DFT results

Formula & Symmetry & Case & Theory & Remark & Result \\
\hline
H2S adsorbed on bare MgO(100) & - & coverage 0.71 per nm², intact & RPA@PBEsol//r2SCAN+rVV10 & at best metastable, as a reacted form is lower in r2SCAN+rVV10 & adsorption energy (negative if bound) -0.16 eV \\
aqueous conversion of [Ta(O2)3(H2O)2]⁻ (distorted dodecahedral, singlet, ligand bound by 6 O) to [Ta(HO2)(O2)2(OH)(H2O)]⁻ (dodecahedral, singlet, ligand bound by 5 O and 1 OH, protonated at coordinated O) & - & balanced by liquid water; ligand, in any protonation state: peroxide & LC-ωPBE-D3(BJ)/SMD//B3LYP-D4 with no outer waters & not checked against measurements & standard Gibbs energy change at 25 °C 0.3 kJ/mol \\
gaseous TeOBr⁺ & - & singlet, cation of: bromooxotellurium & ωB97X-D3(BJ) & - & Hirshfeld charge on the Te atom 1.00 e; Hirshfeld charge on the O atom -0.19 e; Hirshfeld charge on the Br atom 0.19 e \\
amorphous ternary oxide containing indium and gallium in a mole ratio of 3 to 1 & - & In atom (bonded to 5 O; to 6 O without the defect; 2.55 Å from the defect) at an O vacancy holding one H (charge -1; as H on metal; the missing O was bonded to 3 In and 1 Ga; nearest metals In at 2.0 Å, Ga at 2.1 Å, In at 2.5 Å, In at 3.3 Å and In at 3.6 Å) & LAK on r2SCAN geometries & such values missed their lab check, which had only other elements; a learned potential made the glass; it may ionize in a larger cell; metals trap two of the electrons, and in HSE06 such forms are almost never as stable as charge +1; includes a lasting rearrangement of the glass & quadrupole coupling C_Q of ¹¹⁵In 203 MHz \\
a free-standing (011) film of 4 cation layers cut from polar orthorhombic (Pca21) HfO2 & - & polar axis c, with 1 × (F⁻ added on the positive face and O replaced by F on the negative face) per 37 Å² cell & HSE06 on r2SCAN+rVV10 geometries & not checked against measurements; the k-mesh can miss a band edge & electron affinity (from the bulk band edge, polarization's positive face) 3.28 eV; electron affinity (from the bulk band edge, polarization's negative face) 1.28 eV \\
Hf$_{2}$Si & I4/mcm & point defect $\mathrm{Si_{i}}$ & DFT (r2SCAN) & not checked against measurements; a lower path may exist & migration volume (in the basal plane) 4.2 Å³; Vineyard attempt frequency (in the basal plane) 2.5 THz; magnitude of the saddle's imaginary frequency (in the basal plane) 2.1 THz \\
a-Ta$_{2}$O$_{5}$ slab with 4.7 surface OH per nm² & - & reaction MoCl5 → MoCl4* + Cl* (with one of the surface's O pulled off it and onto the Mo in the product's settled form), 1.27 nm² cell & HSE06-D3(BJ)//r2SCAN+rVV10 & not checked against measurements; one patch of a glass that a learned potential made; other bonds change too; the slab has a lower form & reaction energy (from the separated reactants to the adsorbed products, with the surface annealed) -3.15 eV \\
monoclinic Ga$_{2}$O$_{3}$ & - & point defect $\mathrm{C_{i}}$, charge +3, spin 1/2, about Cs symmetry, nucleus: O with 1 C at 1.37 Å and 2 Ga at 1.97 to 2.15 Å, 1.37 Å from the atom with the most spin, mean of 2 alike & PBEsol on HSE06 geometries & this charge is never the stable one; the sign means little, as η is near 1 & quadrupole coupling eQVzz/h of ¹⁷O 7.77 MHz \\
NH$_{2}$/NH-terminated amorphous Si$_{3}$N$_{4}$ (4.3 NH$_{2}$/nm², 4.3 NH/nm²) & - & reaction N-H* + Ru(tmm)(CO)3 → N-Ru(CO)3(tmm·H)* (Ru(tmm)(CO)3 = tricarbonyl(trimethylenemethane)ruthenium) at a full inhibitor layer of methanesulfonic acid (bound by MeSO3H + NH2* → CH3SO3* + NH3; 3.4 per nm²), 1.16 nm² cell, gas at 10 Pa & transition-state theory on rev-vdW-DF2//r2SCAN+rVV10 & not checked against measurements; a higher saddle may lie on the way; from a constrained structure, not a true saddle; its edge-sharing tetrahedra may be unusually reactive; one patch of a glass that a learned potential made; the product can fall back, so it assumes a further step that takes 1 s; the slab has a lower form; the true top may be higher; with estimated vibrations & log10 of the net rate per site in s⁻¹, ignoring competing reactions (150 °C) -30.8; log10 of the net rate per site in s⁻¹, ignoring competing reactions (250 °C) -25.1; log10 of the net rate per site in s⁻¹, ignoring competing reactions (350 °C) -22.6 \\
solid InBr3 & - & layered structure, space group C2/m, 2 formula units per primitive cell & r2SCAN-D4//rev-vdW-DF2 & the same calculation in rev-vdW-DF2 missed its lab check on differences between like compounds; melting and decomposition are ignored; the volume may be wrong, to judge by measurements & log10 of the vapor pressure in Pa (25 °C) -8.6; log10 of the vapor pressure in Pa (200 °C) 0.5; log10 of the vapor pressure in Pa (250 °C) 2.1; log10 of the vapor pressure in Pa (300 °C) 3.4; sublimation temperature at a vapor pressure of 1 Torr 524 K \\
bare Ru(0001) slab & - & reaction RuO4 → RuO3* + O* at a full inhibitor layer of acetylacetone (enol) (bound by Hacac → C5H7O2* + ½ H2; 2.5 per nm²), less one molecule per cell,, 1.57 nm² cell & r2SCAN+rVV10 & not checked against measurements & transition-state energy (relative to the separated reactants) -5.17 eV; shift of the transition-state energy by the inhibitor (inhibited less uninhibited surface, each at its best site) 0.09 eV \\
am-InGaZnO$_{4}$ & - & O atom (bonded to 2 Ga and 1 Zn at 1.93 to 1.97 Å), defect-free, quenched sample 4 & LAK on r2SCAN geometries & such values missed their lab check; a learned potential made the glass & quadrupole coupling C_Q of ¹⁷O 5.04 MHz \\
interstitial H near the interface of SiO2 on Si(001) under 1.5% biaxial compression & - & 8.3 Å into the Si from interface 1, bonded to 2 Si at charge +1, bonded to 1 Si at charge -1 & DFT (r2SCAN) & one site in one model; shallow levels aren't counted & stable charge with the Fermi level at the VBM of Si 1 e; stable charge with the Fermi level at the CBM of Si -1 e \\
H at the position of one O atom in amorphous HfO$_{2}$ between Pt(111) electrodes & - & 1.9 Å from the electrode's outer plane at interface 1, at a site bonded to 2 Hf + 1 Pt, 9.9×10¹³ per cm² & DFT (r2SCAN) & one site in one model; the defect moves or rebonds away from this site; includes a wider rearrangement of the stack; not checked against measurements & formation energy at the electrode's Fermi level (against H2 molecules and O2 molecules) 1.79 eV \\
a single Ru adatom at an A step (with a square microfacet) of Ir(111) & - & - & transition-state theory on r2SCAN+rVV10 & this method missed its lab check on barriers; functionals disagree on its spin & rate per path of hopping on the terrace (25 °C) 1.2e+08 s⁻¹; rate per path of hopping on the terrace (100 °C) 8.6e+08 s⁻¹; rate per path of hopping on the terrace (250 °C) 8.3e+09 s⁻¹; rate per path of hopping on the terrace (400 °C) 2.9e+10 s⁻¹ \\
Si-C cleavage by HF(aq) in Si(OH)$_{3}$-CH$_{2}$CH$_{2}$SiH$_{3}$ (cluster model for SiC or SiCO) & - & 3 further explicit waters, etchant at 1 mol/L, associative path & r2SCAN-D4/SMD//B3LYP-D4 & this method missed its lab check & Gibbs energy barrier at 25 °C (largest rise from the reactants or any minimum reached first) 148.7 kJ/mol; log10 of the Eyring rate per bond in s⁻¹ (25 °C, 1 mol/L of etchant) -13.3 \\
(100)-oriented HfF$_{4}$ surface & - & reaction Hf(HCOO)* + 3 F* → Hf vacancy + HfF3(HCOO)(g) at a top Hf atom (originally bonded to 6 F), 1.52 nm² cell & RPBE//r2SCAN+rVV10 & not checked against measurements & desorption energy of the etch product 0.86 eV \\
gaseous SiF2Br2⁻ & - & doublet, anion of: dibromodifluorosilane & ωB97X-D3(BJ) & - & Si-F distance (center to ligand) 1.621 Å; Si-Br distance (center to ligand) 2.439 Å; Br-Si-Br angle 158 degrees; Br-Si-F angle 97 degrees; F-Si-F angle 103 degrees \\
cubic Sc$_{2}$O$_{3}$ & - & point defect $\mathrm{Cl_{O}}$ & DFT (r2SCAN) & - & unpaired electrons (charge +1) 0.0; unpaired electrons (charge 0) 1; unpaired electrons (charge -1) 0.0; local moment on the Cl atom (charge 0, in its PAW sphere) 0.00 μB \\
F_O in amorphous In-Ga-Zn-O (In:Ga:Zn = 1:1:2) & - & charge -1, as a fluoride ion, with two electrons trapped near it, with F bonded to Zn at 1.96 Å, In at 2.19 Å & DFT (r2SCAN) & a learned potential made the glass; in a larger cell the conduction band may take its electrons & highest harmonic wavenumber of the defect's atoms, with the host held 366 cm-1; Bader charge of that F -0.78 e \\
gas-phase oxidative addition Pt(CH3)2(cod) + CH3OH → PtH(CH3O)(CH3)2(cod) & - & cod: 1,5-cyclooctadiene & ωB97M-V//ωB97X-D3(BJ) & this method missed its lab check on activation energies; part of the path wasn't followed, so the barrier may be higher & activation enthalpy at 298 K (from separated reactants, singlet path) 189.8 kJ/mol \\
gas-phase reaction Ir(PF$_{3}$)$_{3}$⁻ → Ir(PF$_{3}$)$_{2}$⁻ + PF$_{3}$ & - & - & ωB97M-V//ωB97X-D3(BJ) & not checked against measurements & dissociation energy at 0 K 2.45 eV \\
gas-phase reaction Si(CH3)3(OC(CH3)(CHC(CH3)(O))) → Si(CH3)3(OH) + CH3C(O)CHCCH2 & - & - & r2SCAN-D4//PBE0-D3(BJ) & not checked against measurements & reaction enthalpy at 298 K 129.5 kJ/mol \\
(111) face of TiN with a full O adlayer, one-third H-capped, occupying the positions of the missing next N layer & - & Si atom (in C3H9Si; bonded to 3 C, and to O of the surface) of the adsorbed product of the step O-H* + SiMe3(NMe2) → O-SiMe3* + HNMe2, coverage 1.08 per nm² & r2SCAN on r2SCAN+rVV10 geometries & an idealized termination; the product may have lower forms & Bader charge of Si (ground state) 2.88 e \\
clean GaSb(110) surface & - & reaction Sn (adatom) + Ga (top layer) → Sn (top layer) + Ga (adatom) (an adatom's exchange into the top layer), 1.58 nm² cell & transition-state theory on r2SCAN+rVV10 & not checked against measurements & log10 of the rate constant of crossing the barrier in s⁻¹ (400 °C) 4.9; log10 of the rate constant of crossing the barrier in s⁻¹ (550 °C) 6.3; log10 of the rate constant of crossing the barrier in s⁻¹ (700 °C) 7.3 \\
bare Mo(110) & - & reaction [C4H9S]* + TaCl5 → Cl* + [C4H9S]TaCl4* at a full inhibitor layer of butanethiol (bound by BuSH → C4H9S* + ½ H2; 5.9 per nm²), less one molecule per cell,, 1.54 nm² cell, gas at 10 Pa & transition-state theory on r2SCAN+rVV10 & not checked against measurements; from a constrained structure, not a true saddle; the top may be a constrained point on the way into the layer; with estimated vibrations & log10 of the reaction probability per collision (400 °C) -8.3 \\
gas-phase reaction GaH2(NHtBu) → GaH + tBuNH2 & - & - & ωB97M-V//PBE0-D3(BJ) & not checked against measurements & activation enthalpy at 298 K (one step) 250.7 kJ/mol; Gibbs energy of activation at 298 K and 1 bar (one step) 248 kJ/mol; Gibbs energy of activation at 500 K and 1 bar (one step) 247 kJ/mol; Gibbs energy of activation at 700 K and 1 bar (one step) 246 kJ/mol \\
diamond cubic Si & Fd-3m & Sc on Si's site, charge 0, spin 1/2, about Cs symmetry, nucleus: Si with 4 Si at 2.35 to 2.36 Å, 7.19 Å from the atom with the most spin & DD-PBE0 on HSE06 geometries & sensitive to the k-mesh; the isotropic part lacks core polarization & isotropic ²⁹Si hyperfine coupling a -3.40 MHz; axial ²⁹Si hyperfine coupling b (A∥ = a + 2b) -1.26 MHz \\
gas-phase reaction AlF3(NCMe) → AlF3 + MeCN & - & NCMe: acetonitrile & ωB97M(2)//PBE0-D3(BJ) & this method missed its lab check & bond dissociation enthalpy at 298 K 127.7 kJ/mol \\
NbHCp2 adsorbed on Si-terminated NbSi2(10-12) & - & - & rev-vdW-DF2 & - & shortest bond from adsorbate Nb to surface Si 2.60 Å; shortest bond from adsorbate Nb to surface Nb 3.41 Å; shortest bond from adsorbate H to surface Nb 2.08 Å; longest Nb-C bond length within the adsorbate 2.43 Å; longest C-C bond length within the adsorbate 1.43 Å; Nb-H bond length within the adsorbate 1.88 Å \\
zinc-blende GeSi & F-43m & Ca on Ge's site, ordered model, charge -2, Ca relaxed off the site, no free-carrier scattering & HSE06 (partly with r2SCAN force constants) + T-matrix and Boltzmann transport & the same calculation in r2SCAN missed its lab check on dopants that give free carriers; from a small supercell, whose images affect the defect strongly; the real, disordered material conducts heat much less well & lattice thermal conductivity at 300 K (1e17 defects/cm³) 131 W/(m K); lattice thermal conductivity at 300 K (1e18 defects/cm³) 120 W/(m K); lattice thermal conductivity at 300 K (1e19 defects/cm³) 79.9 W/(m K); lattice thermal conductivity at 300 K (1e20 defects/cm³) 32.4 W/(m K) \\
bare Pt(111) slab & - & reaction SiMe2(NMe2)2 → SiMe2(NMe2)* + NMe2* (SiMe2(NMe2)2 = bis(dimethylamino)dimethylsilane), 1.07 nm² cell & RPBE//r2SCAN+rVV10 & not checked against measurements; its electronic state is in doubt & reaction energy (from the separated reactants to the adsorbed products, with the surface annealed) 0.47 eV \\